crystal  functional  remark  bond-breaking enthalpy at 298 K [kJ/mol]  G(products) − G(reactants) at 298 K and 1 bar [kJ/mol]  G(products) − G(reactants) at 500 K and 1 bar [kJ/mol]  G(products) − G(reactants) at 700 K and 1 bar [kJ/mol]
gas-phase reaction W(CO)5(PMe3) → W(CO)4(PMe3) + CO  ωB97M-V//PBE0-D3(BJ)  this method missed its lab check  188.6  143  110  79